DFT results

- amorphous-phase ZrF4, reaction Zr(hfac)2* + F* + Hhfac(g) → Zr(hfac)3* + HF(g) at a top Zr atom (originally bonded to 6 F), 1.39 nm² cell: rev-vdW-DF2//r2SCAN+rVV10 (remark: not checked against measurements; a state may be metastable; crowded by its periodic images; one site of one small amorphous model) reaction energy of the ligand's uptake 0.90 eV
- α-AlF3(01-12) with one added AlF3 unit, reaction Al(NH2)* + F* + NH3(g) → Al(NH2)2* + HF(g) at the added Al atom (originally bonded to 5 F), 1.92 nm² cell: RPBE//r2SCAN+rVV10 (remark: not checked against measurements) reaction energy of the ligand's uptake 0.50 eV